DFT-r2SCAN gives FeF₂ (C2/m, #12) a formation enthalpy of -2.3 eV/atom. Measurements on FeF2 (P42/mnm) find a formation enthalpy of -706 kJ/mol, or -2.44 eV/atom (298 K).